First-principles data

[DFT-LDA] Te4Sb3AsBr4 (space group Cm): lowest optical phonon at the zone centre (negative if imaginary) = 42.20 cm⁻¹
[MACE-MPA-0 (machine-learned potential)] ZrNi₆Al intermetallic (space group P4/mmm, #123), P = 16 GPa: lowest optical phonon at the zone centre (negative if imaginary) = 138.9 cm⁻¹
[PET-OMat-S (machine-learned potential)] cadmium mercury zinc telluride (CdHg₂ZnTe₄) (space group P-4m2, #115), +2% equibiaxial strain in (110), other strain components zero: lowest optical phonon at the zone centre (negative if imaginary) = 24.86 cm⁻¹
[SevenNet-l3i5 (machine-learned potential)] Sc2O2Se (space group P-3m1), -3% uniaxial strain along [0001], other dimensions held: lowest optical phonon at the zone centre (negative if imaginary) = 131.3 cm⁻¹